Simulation summary

formula, symmetry, system, theory, remark, "295 K Hall concentration (unsigned, from the mean Hall coefficient) [×10²² cm⁻³]", 295 K Hall mobility per nm of MFP [cm² V⁻¹ s⁻¹]
hexagonal close-packed strontium, -, r2SCAN structure, LAK + Boltzmann transport with a constant mean free path, the same calculation in r2SCAN missed its lab check, 0.586, 3.63
C15b AuBe5, -, r2SCAN structure, r2SCAN with spin–orbit coupling + Boltzmann transport with a constant mean free path, the same calculation in r2SCAN missed its lab check, 4.78, 0.970
orthorhombic Li4Sr3Sb4, #71, "r2SCAN structure, axes a < b < c", LAK + Boltzmann transport with a constant mean free path, "the same calculation in r2SCAN missed its lab check; without dispersion, so weakly bound layers or chains may lie too far apart; its Fermi surface is small, so slight doping could change this greatly; so anisotropic that a polycrystal's value can lie far from the mean", 0.0600, 4.31
orthorhombic Sr2Pd3P3, #71, "r2SCAN structure, axes a < b < c", PBEsol + Boltzmann transport with a constant mean free path, the same calculation in r2SCAN missed its lab check; so anisotropic that a polycrystal's value can lie far from the mean, 1.12, 2.05
monoclinic TaPt3, #11, "r2SCAN structure, axes a < b < c", PBEsol + Boltzmann transport with a constant mean free path, the same calculation in r2SCAN missed its lab check; so anisotropic that a polycrystal's value can lie far from the mean, 1.06, 2.14
LiGe, I41/a, r2SCAN structure, r2SCAN with spin–orbit coupling + Boltzmann transport with a constant mean free path, "the same calculation in r2SCAN missed its lab check; its Fermi surface is small, so slight doping could change this greatly", 0.129, 3.06
orthorhombic Sr3Tl5, #63, "r2SCAN structure, axes b < a < c", PBEsol + Boltzmann transport with a constant mean free path, the same calculation in r2SCAN missed its lab check, 4.76, 0.453
Ag2BiO3, Pnna, "r2SCAN structure, axes a < b < c", r2SCAN + Boltzmann transport with a constant mean free path, "this method missed its lab check; its Fermi surface is small, so slight doping could change this greatly; so anisotropic that a polycrystal's value can lie far from the mean", 0.0433, 7.89
cubic Ni2TiSn, #225, r2SCAN structure, LAK + Boltzmann transport with a constant mean free path, the same calculation in r2SCAN missed its lab check; the lattice has imaginary phonons at 295 K in one or more functionals, 2.00, 2.35
hexagonal barium disilicide, #191, r2SCAN structure, LAK + Boltzmann transport with a constant mean free path, the same calculation in r2SCAN missed its lab check; the lattice has imaginary phonons at 295 K in one or more functionals; so anisotropic that a polycrystal's value can lie far from the mean, 5.22, 0.918
Al3Ir, P63/mmc, r2SCAN structure, HSE06 + Boltzmann transport with a constant mean free path, the same calculation in r2SCAN missed its lab check, 3.88, 0.559
CrB-type strontium monogermanide, #63, "r2SCAN structure, axes c < a < b", PBEsol + Boltzmann transport with a constant mean free path, the same calculation in r2SCAN missed its lab check; so anisotropic that a polycrystal's value can lie far from the mean, 0.741, 2.46